Calculated properties

crystal & symmetry & system & theory & remark & result \\
\hline
Al₃Ir₂ & #139 & - & HSEsol & - & theoretical band gap 0.0 eV \\
C₃HfMo₂ & #164 & - & LAK & - & theoretical band gap 0.0 eV \\
CSi₃ & #164 & +2% uniaxial strain along [11-20] & HSE12s & - & density of states within about 0.2 eV of the Fermi level 0.113 states/eV per atom; energy relative to the unstrained cell 3.065 meV/atom; uniaxial stress, positive in tension 3.553 GPa \\
GaIn2BP4 & Pm & - & HSE06 & - & volume 20 Å³ per atom \\
Mo₃Ru₄V & #187 & - & WC & - & net moment 0.1 μB per atom \\
Cs2H2FCl3 & Fmm2 & -1.2% uniaxial strain along [100] & r²SCAN & - & lattice constant a 8.646 Å; lattice constant b 10.02 Å; lattice constant c 10.34 Å; density 2.915 g/cm³; mean distance to the nearest neighbour 1.930 Å; shortest distance from Cs to its first shell of neighbours 3.480 Å \\
HfZn₃ & #123 & - & GGA-PBEsol & - & elastic constant C33 129.9 GPa; elastic constant C44 84.53 GPa; Drude plasma energy (mean over directions) 6.048 eV; Drude plasma energy (in the basal plane) 6.346 eV; Drude plasma energy (along c) 5.403 eV; resistivity times mean free path, ρλ (mean over directions) 10.09 10⁻¹⁶ Ω m² \\
LaNbO₈Si₂ & #82 & - & r²SCAN & - & density 5.385 g/cm³; mean distance to the nearest neighbour 1.742 Å; lattice constant a 4.796 Å; lattice constant c 11.15 Å; mean distance from the La site to its 8 nearest neighbours 2.444 Å \\
CoGaNi₂ & #123 & -2% uniaxial strain along [001] & GGA-PBEsol & - & lowest optical phonon at the zone centre (negative if imaginary) 171.3 cm⁻¹ \\
L12 GePt₃ & - & - & r²SCAN & without LO-TO splitting & top optical phonon 178 cm⁻¹ \\
B₂Ba₄BrClO₆ & #156 & - & r²SCAN & - & theoretical smallest direct gap 3.929 eV \\
CdMg₂Se₄Zn & #38 & - & LDA & - & energy of formation -0.9 eV per atom \\